Calculated properties

at 2090 nm, r²SCAN carried to HSE06's gap by Miller's rule gives In$_3$GaP$_4$ [I-42m] (wavelength: 2090) a largest effective NLO coefficient among phase-matching directions at 2090 nm of 0.00 pm/V, a nonlinear optical figure of merit d²/n³ for phase matching at 2090 nm of 0.00 pm²/V², a powder d$_{eff}$ (λ = 2090 nm) of 50.99 pm/V and a max. d$_{SHG}$ (all polarizations parallel, λ = 2090 nm) of 69.66 pm/V.